Cs3AlAs2 [P2_1/c, #14] by r²SCAN+rVV10 → electron effective mass 0.32 m0
BaSiF [R-3m, #166] by r2SCAN → electron effective mass 0.35 m0